The initial uptake of tricarbonyl(1,3-cyclohexadiene)ruthenium after the inhibitor butanethiol (100 Pa; a layer with a one-molecule gap in each cell wherever it stays) on bare TiN(100) versus amorphous Si3N4 with 4.3 NH2 and 4.3 NH per nm² (precursor at 10 Pa) was studied in transition-state theory on rev-vdW-DF2//r2SCAN+rVV10 (no better than guessing on published processes) (remark: this method missed its lab check on sticking probabilities; first steps on ideal surfaces, not a film's selectivity; one patch of a glass that a learned potential made; the slab has a lower form; this approach missed its lab check on selectivity; uptake on TiN(100) is rough), where its log10(rate on TiN(100) / rate on Si3N4) at 150 °C equals -18.2, its log10(rate on TiN(100) / rate on Si3N4) at 250 °C equals -15.1 and its log10(rate on TiN(100) / rate on Si3N4) at 350 °C equals -13.0.